Compound  Method  Interfacial energy σ [J/m^2]
Ni3Si on top of Si(111), with segregated Ti  r²SCAN  0.13
MgIr2 on top of 4H-SiC(0001)  r²SCAN  0.86
Y3Ge5 on top of 6H-SiC(0001)  r²SCAN  1.50
Y3Si5 on top of AlSb(110)  r²SCAN  -0.16
RhPb2 on top of ZnO(0001)  r²SCAN  1.01
LaPb3 on top of Ge(110)  r²SCAN  0.35
WIr on top of Si(100)  r²SCAN  -0.02
Ru2Si on top of Si(111), with segregated Zn  r²SCAN  0.25
Os on top of CdSe(000-1)  r²SCAN  1.75
V on top of GaSb(110)  r²SCAN  0.62
PdTe2 on top of 6H-SiC(0001)  r²SCAN  1.18
Nb3Ge on top of ZnO(10-10)  r²SCAN  -0.07